Calculated properties

1. PbSn$_4$Se$_5$ (space group C2/m), neutral point defect V$_\text{Se}$ (next to 1 Pb and 5 Sn), 30-atom cell: DFT-PBEsol calculated gap between filled and empty levels 0.000 eV
2. Ba$_2$CuGa$_3$Al$_4$ (space group P-4m2), neutral point defect V$_\text{Ga}$ (4-fold site), 30-atom cell, from the pure elements: PET-OMat-S (machine-learned potential) formation energy 1.22 eV
3. M'-type ytterbium tantalate(010) surface, 16.0 Å film: DFT-HSE06 (remark: 4f levels left out) calculated smallest direct gap 5.858 eV
4. InAl$_3$P$_3$As (space group C2), neutral point defect V$_\text{In}$, 48-atom cell, from the pure elements: r2SCAN+D4 (remark: doubtful: it includes the strain energy of another functional's geometry) formation energy 3.65 eV
5. ZrMoO4 (space group Cmmm), (100) surface, 13.4 Å film: DFT-HSE06 (remark: doubtful: it includes the strain energy of another functional's geometry) surface energy 1.00 J/m²
6. L21 TiCo$_2$Al, point defect Ru$_\text{Ti}$, 1 in 8: PBEsol+DMFT largest lasting moment of a d shell in the paramagnet 0.498 μB, largest instantaneous moment of a d shell 1.584 μB
7. Ti$_3$InN (space group Pm-3m), point defect Sn$_\text{Ti}$, 16.7% Sn: DFT-r2SCAN mean distance from the doped site to its 2 nearest neighbours 2.776 Å, change in volume per atom 9.476 %
8. TiRu2NiAl2 (space group P4mm): DFT-PBEsol density of states within about 0.4 eV of the Fermi level 0.411 states/eV per atom
9. AgNCO (space group R-3), Co substituting for Ag, 16.7% Co: DD-RSH-CAM calculated widest gap near the Fermi level 3.320 eV, calculated gap between filled and empty levels 3.320 eV, net spin moment of the cell 2 μB, largest spin moment on one atom 2.230 μB
10. Pd7InSb2 (space group I4/mmm): PET-MAD-S 1.6 (machine-learned potential) lowest optical phonon at the zone centre (negative if imaginary) 64.58 cm⁻¹
11. Ga$_7$AlSiAs$_7$ (space group P1), far pair: DFT-PBEsol (remark: doubtful: the cells may differ in a second way, such as a distortion that only some of them made, so their differences needn't come from the stated change) interaction energy of the pair (negative for attraction) 0.163 eV
12. Au$_3$Ag$_2$Sn$_2$(100) surface (space group C2/m), 9.9 Å film: DFT-r2SCAN (remark: doubtful) density of states within about 0.2 eV of the Fermi level 0.340 states/eV per atom
13. B-Ta2O5 (space group C2/c), Ga substituting for Ta, 25% Ga: DFT-r2SCAN net spin moment of the cell 2 μB, largest spin moment on one atom 0.777 μB
14. Cr$_8$N(100) surface (space group P4$_2$/mnm), 16.5 Å film: OFR2 work function 4.74 eV
15. Zr4IrGa (space group I422): PET-OMAD-S (machine-learned potential) shear modulus (Hill average) 23.08 GPa, Young's modulus (Hill average) 64.99 GPa, elastic constant C11 153.3 GPa, elastic constant C12 123.2 GPa, elastic constant C13 93.59 GPa, elastic constant C33 139.1 GPa
16. HfZrNbS$_6$ (space group P312), free-standing 2D crystal, 1 layer: HSE06+D3(BJ) work function 5.39 eV
17. elpasolite Cs$_2$KCuF$_6$: r2SCAN+D4 largest spin moment on one atom 1.228 μB
18. Y$_6$Au$_5$Sn (space group Cmmm), neutral point defect V$_\text{Y}$ (next to 7 Au, 1 Sn and 6 Y), 36-atom cell: optPBE-vdW density of states within about 0.4 eV of the Fermi level 0.650 states/eV per atom
19. In$_2$Ga$_2$AlAs$_5$(100) surface (space group I-4m2), 8.2 Å film: DFT-r2SCAN surface energy 0.66 J/m²
20. Sn$_3$PtS$_4$Se$_4$ (space group Pm), neutral point defect O$_\text{i}$, 24-atom cell, from the pure elements: optB88-vdW (remark: doubtful: it includes the strain energy of another functional's geometry) formation energy -1.15 eV
21. CsRbTc$_2$F$_{12}$ (space group R-3m): PET-MAD-S 1.6 (machine-learned potential) formation energy -2.49 eV per atom
22. CaY$_2$Ru(110) surface (space group P4/mmm), 7.2 Å film: r2SCAN+rVV10 surface energy 1.12 J/m²
23. Y$_3$CBi(100) surface (space group P4/mbm), 6.9 Å film: v2-sregTM work function 2.96 eV
24. PtPd9Zn2 (space group P4/mmm), neutral Pt vacancy, 48-atom cell, from the pure elements: DFT-HSE06 (remark: doubtful: it includes the strain energy of another functional's geometry) formation energy 1.25 eV